When Sn3Ge3P7N (#174) is calculated with MACE-MPA-0 (machine-learned potential) (remark: doubtful: the cell and its end members may not have kept one structure), the alloy formation enthalpy from the P-6 parent compounds Sn3Ge3N8 and Sn3Ge3P8 is -10.96 meV/atom.